First-principles data

formula	space group	case	method	remark	result
alpha-Al$_{2}$O$_{3}$	R$\bar{3}$c, no. 167	Ru substitutional on Al (Ru$_{\mathrm{Al}}$), total magnetization (μB): 1 for q = -2, 2 for q = -3, metastable minimum for q = -2	DFT (r2SCAN)	one charge is never the lowest (negative U); the carrier changes its orbital on the way; from an extrapolated curve; such barriers missed their lab check, and real ones can be far lower	Marcus electron-capture barrier, q = -2 0.14 eV
monoclinic HfO$_{2}$	-	N interstitial defect (N$_{\mathrm{i}}$), total spin moment of 0 μB in the -1 charge state and 1 μB in the -2 charge state	DFT (r2SCAN)	one charge is never the lowest (negative U); one vibration describes it poorly; the host also self-traps holes; from an extrapolated curve; such barriers missed their lab check, and real ones can be far lower	hole capture barrier from Marcus theory (initial charge state -2) 0.03 eV
Si-I	-	vacancy–Cl complex (v$_{\mathrm{Si}}$–Cl$_{\mathrm{i}}$), total spin moment of 0 μB in the +1 charge state and 1 μB in the 0 charge state	HISS	may be a broken-symmetry spin state; other motions may carry the capture; such barriers missed their lab check, and real ones can be far lower	Marcus electron-capture barrier, q = +1 0.07 eV; hole capture barrier from Marcus theory (initial charge state 0) 0.46 eV
wurtzite AlN	P63mc	Si on N's site, net spin 0 μB at charge +5 and 1 μB at charge +4, in a metastable form at charge +4	DD-r²SCAN	the same atoms are lower as another defect; it has rearranged away from the named sites; one charge is never the lowest (negative U); an unsure charge correction; the carrier changes its orbital on the way; one vibration describes it poorly; such barriers missed their lab check, and real ones can be far lower	Marcus electron-capture barrier, q = +5 0.71 eV; hole capture barrier E$_{b}$ (classical, CCD, initial charge state q = +4) 0.04 eV; hole capture barrier from Marcus theory (initial charge state +4) 0.05 eV
wurtzite GaN	-	W interstitial defect (W$_{\mathrm{i}}$), total spin moment of 1 μB in the +5 charge state and 0 μB in the +4 charge state	DD-r²SCAN	an unsure charge correction; such barriers missed their lab check, and real ones can be far lower	Marcus electron-capture barrier, q = +5 2.13 eV; hole capture barrier E$_{b}$ (classical, CCD, initial charge state q = +4) 0.00 eV; hole capture barrier from Marcus theory (initial charge state +4) 0.00 eV
zinc-blende GaAs	F-43m	Ru on Ga's site, net spin 1 μB at charge 0 and 2 μB at charge -1	HISS	the spin is unsure; such barriers missed their lab check, and real ones can be far lower	Marcus electron-capture barrier, q = 0 0.25 eV; hole capture barrier from Marcus theory (initial charge state -1) 1.03 eV
beta-Si$_{3}$N$_{4}$	-	missing N atom (v$_{\mathrm{N}}$), 3-coordinate N site, mean N–Si bond length 1.73 Å, spin-only moments 0 μB (charge +3) and 1 μB (charge +2)	DD-r²SCAN	one charge is never the lowest (negative U); such barriers missed their lab check, and real ones can be far lower	Marcus electron-capture barrier, q = +3 1.59 eV; hole capture barrier E$_{b}$ (classical, CCD, initial charge state q = +2) 0.01 eV; hole capture barrier from Marcus theory (initial charge state +2) 0.01 eV
zinc-blende InP	F$\bar{4}$3m, no. 216	Li substitutional on In (Li$_{\mathrm{In}}$), total spin moment of 1 μB in the -1 charge state and 0 μB in the -2 charge state	HISS	from an extrapolated curve; such barriers missed their lab check, and real ones can be far lower	Marcus electron-capture barrier, q = -1 0.29 eV; hole capture barrier E$_{b}$ (classical, CCD, initial charge state q = -2) 0.02 eV; hole capture barrier from Marcus theory (initial charge state -2) 0.00 eV